Calculated properties

compound; symmetry; system; theory; remark; EA [eV]
Sb2STe2; -; sheet; PBEsol; doubtful; 4.57
InTlF3(100) slab; I4/mmm; t_film = 6.5 Å; HSEsol; -; 2.92
ZnInPS; R3m; (11-20) surface, 8.0 Å film; LDA; -; 4.16
NiSrO3(10-10) slab; P63mc; t_film = 9.3 Å; PBEsol; -; 3.06